Computed values

H-terminated Si(110) (one H per surface Si atom), etch step Cl2(g) → Cl (on a further Si) + Cl (on the site's own Si and its neighbour H), with the surface's Si-H (the named bond) parted (the first reaction of Cl2 near the Si-H end group's bond of (*Si)(*SiH)2SiH), cell area 1.25 nm² / r²SCAN+rVV10 / ZPE correction to the activation energy from the adsorbed state: -0.04 eV / ZPE correction to E$_{TS}$ (referenced to the separated reactants): -0.04 eV / vibrational zero-point correction to ΔE$_{ads}$ of the unreacted molecule: 0 eV / change in zero-point energy from the separated reactants to the product: 0.01 eV